Simulation summary

bare molybdenum(110), reaction GaCl3 → GaCl2* + Cl* at a full inhibitor layer of (dimethylamino)trimethylsilane (bound by SiMe3(NMe2) → SiC5H14N* + ½ H2; 2.0 per nm²), less one molecule per cell,, 1.54 nm² cell, gas at 10 Pa by transition-state theory on rev-vdW-DF2//r2SCAN+rVV10 (remark: not checked against measurements; an upper limit; other bonds change too; with estimated vibrations) -> log10 of the net rate per site in s⁻¹, ignoring competing reactions (150 °C) 4.3, log10 of the net rate per site in s⁻¹, ignoring competing reactions (250 °C) 4.2, log10 of the net rate per site in s⁻¹, ignoring competing reactions (350 °C) 4.2
bare tungsten(110), reaction AlMe2(OiPr) → AlC4H10O* + CH3* (AlMe2(OiPr) = isopropoxodimethylaluminium) at a full inhibitor layer of acetylacetone (enol) (bound by Hacac → C5H7O2* + ½ H2; 2.7 per nm²), less one molecule per cell,, 1.48 nm² cell, gas at 10 Pa by transition-state theory on optB88-vdW//r2SCAN+rVV10 (remark: not checked against measurements; from a constrained structure, not a true saddle; the product can fall back, so it assumes a further step that takes 1 s; with estimated vibrations) -> log10 of the net rate per site in s⁻¹, ignoring competing reactions (150 °C) 3.5, log10 of the net rate per site in s⁻¹, ignoring competing reactions (250 °C) 2.8, log10 of the net rate per site in s⁻¹, ignoring competing reactions (350 °C) 2.4
methylated amorphous SiO₂ as a model for SiOCH, with 2.8 Si–CH₃ nm⁻² and 1.4 OH nm⁻², reaction O-H* + HfCp2Cl2 → O-Hf(C5H5)Cl2* + CpH (HfCp2Cl2 = dichlorobis(cyclopentadienyl)hafnium), 1.45 nm² cell, gas at 10 Pa by transition-state theory on ωB97M-V//r2SCAN+rVV10 (remark: r2SCAN+rVV10 missed its lab check on sticking probabilities; a lower path may exist; one patch of a glass that a learned potential made; the slab may have a lower form; with estimated vibrations) -> log10 of the net rate per site in s⁻¹, ignoring competing reactions (150 °C) -7.8, log10 of the net rate per site in s⁻¹, ignoring competing reactions (250 °C) -6.8, log10 of the net rate per site in s⁻¹, ignoring competing reactions (350 °C) -6.2, log10 of the net rate per site in s⁻¹, ignoring competing reactions (450 °C) -5.7
NH₂/NH-terminated amorphous Si₃N₄ (4.3 NH₂/nm², 4.3 NH/nm²), reaction N-H* + Si3H8 → N-SiH(SiH3)2* + H2, 1.16 nm² cell, gas at 10 Pa by transition-state theory on rev-vdW-DF2//r2SCAN+rVV10 (remark: this method missed its lab check on sticking probabilities; a higher saddle may lie on the way; a lower path may exist; its edge-sharing tetrahedra may be unusually reactive; one patch of a glass that a learned potential made; the slab has a lower form; with estimated vibrations) -> log10 of the net rate per site in s⁻¹, ignoring competing reactions (150 °C) -11.5, log10 of the net rate per site in s⁻¹, ignoring competing reactions (250 °C) -9.7, log10 of the net rate per site in s⁻¹, ignoring competing reactions (350 °C) -8.4, log10 of the net rate per site in s⁻¹, ignoring competing reactions (450 °C) -7.5
bare Cu(111), reaction HfCp(NMe2)3 → Hf(C5H5)(NMe2)2* + NMe2* (HfCp(NMe2)3 = (cyclopentadienyl)tris(dimethylamido)hafnium), 0.88 nm² cell, gas at 10 Pa by transition-state theory on rev-vdW-DF2//r2SCAN+rVV10 (remark: this method missed its lab check on sticking probabilities; crowded by its periodic images; the product can fall back, so it assumes a further step that takes 1 s) -> log10 of the net rate per site in s⁻¹, ignoring competing reactions (150 °C) -8.7, log10 of the net rate per site in s⁻¹, ignoring competing reactions (250 °C) -10.3, log10 of the net rate per site in s⁻¹, ignoring competing reactions (350 °C) -11.4, log10 of the net rate per site in s⁻¹, ignoring competing reactions (450 °C) -12.2
bare ruthenium(0001), reaction Ru(tmm)(CO)3 → Ru(tmm)(CO)2* + CO* (Ru(tmm)(CO)3 = tricarbonyl(trimethylenemethane)ruthenium) at a full inhibitor layer of acetic acid (bound by AcOH → C2H3O2* + ½ H2; 7.6 per nm²), less one molecule per cell,, 1.57 nm² cell, gas at 10 Pa by transition-state theory on optB88-vdW//r2SCAN+rVV10 (remark: not checked against measurements; from a constrained structure, not a true saddle; the final products' energy is unknown; the inhibitors move aside, over an unknown barrier; with estimated vibrations) -> log10 of the net rate per site in s⁻¹, ignoring competing reactions (150 °C) -33.2, log10 of the net rate per site in s⁻¹, ignoring competing reactions (250 °C) -27.1, log10 of the net rate per site in s⁻¹, ignoring competing reactions (350 °C) -22.9
amorphous HfO2 with 6.7 OH per nm², reaction OH* + triazole → C2H2N3* + H2O (triazole = 1,2,4-triazole), 1.19 nm² cell, gas at 10 Pa by transition-state theory on HSE06-D3(BJ)//r2SCAN+rVV10 (remark: r2SCAN+rVV10 missed its lab check on sticking probabilities; a lower path may exist; one patch of a glass that a learned potential made) -> log10 of the net rate per site in s⁻¹, ignoring competing reactions (150 °C) 2.8, log10 of the net rate per site in s⁻¹, ignoring competing reactions (250 °C) 4.4, log10 of the net rate per site in s⁻¹, ignoring competing reactions (350 °C) 4.4, log10 of the net rate per site in s⁻¹, ignoring competing reactions (450 °C) 4.3
a-Al₂O₃ (7.2 OH/nm²), reaction O-H* + MoCl5 → O-MoCl4* + HCl at a full inhibitor layer of benzotriazole (bound by benzotriazole + OH* → C6H4N3* + H2O; 3.6 per nm²), less one molecule per cell,, 1.11 nm² cell, gas at 10 Pa by transition-state theory on optB88-vdW//r2SCAN+rVV10 (remark: not checked against measurements; from a constrained structure, not a true saddle; one patch of a glass that a learned potential made; the slab has a lower form; the true top may be higher; with estimated vibrations) -> log10 of the net rate per site in s⁻¹, ignoring competing reactions (250 °C) 1.6, log10 of the net rate per site in s⁻¹, ignoring competing reactions (400 °C) 1.2, log10 of the net rate per site in s⁻¹, ignoring competing reactions (550 °C) 0.6
TiN (100), bare, reaction Hf(NEtMe)4 → C12H31HfN4* + H* (by C-H scission, on the surface's metal atoms; Hf(NEtMe)4 = tetrakis(ethylmethylamido)hafnium), 1.16 nm² cell, gas at 10 Pa by transition-state theory on optB88-vdW//r2SCAN+rVV10 (remark: r2SCAN+rVV10 missed its lab check on sticking probabilities; assumes that the H is carried off; crowded by its periodic images) -> log10 of the net rate per site in s⁻¹, ignoring competing reactions (150 °C) 0.8, log10 of the net rate per site in s⁻¹, ignoring competing reactions (250 °C) 3.1, log10 of the net rate per site in s⁻¹, ignoring competing reactions (350 °C) 3.9, log10 of the net rate per site in s⁻¹, ignoring competing reactions (450 °C) 3.1
Cu₂O(100) with a bridging OH density of 5.6 nm⁻², as a model of the native oxide on Cu, reaction O-H* + SiMe2(NMe2)2 → O-SiMe2(NMe2)* + HNMe2 (SiMe2(NMe2)2 = bis(dimethylamino)dimethylsilane), 1.43 nm² cell, gas at 10 Pa by transition-state theory on rev-vdW-DF2//r2SCAN+rVV10 (remark: this method missed its lab check on sticking probabilities) -> log10 of the net rate per site in s⁻¹, ignoring competing reactions (150 °C) -4.1, log10 of the net rate per site in s⁻¹, ignoring competing reactions (250 °C) -3.9, log10 of the net rate per site in s⁻¹, ignoring competing reactions (350 °C) -3.8, log10 of the net rate per site in s⁻¹, ignoring competing reactions (450 °C) -3.6
a-TiO₂ (4.1 OH/nm²), reaction HfCl4 → HfCl4* (between the inhibitors) at a full inhibitor layer of trimethoxy(propyl)silane (bound by Si(nPr)(OMe)3 + H* → SiC5H13O2* + CH4O; 2.0 per nm²), 1.46 nm² cell, gas at 10 Pa by transition-state theory on optB88-vdW//r2SCAN+rVV10 (remark: not checked against measurements; from a constrained structure, not a true saddle; one patch of a glass that a learned potential made; the product can fall back, so it assumes a further step that takes 1 s; the top may be a constrained point on the way into the layer; with estimated vibrations) -> log10 of the net rate per site in s⁻¹, ignoring competing reactions (150 °C) 2.7, log10 of the net rate per site in s⁻¹, ignoring competing reactions (250 °C) 2.8, log10 of the net rate per site in s⁻¹, ignoring competing reactions (350 °C) 0.1